WC gives rutile-type O2Si a total-energy difference E − E_C2221 of -27.92 meV/atom.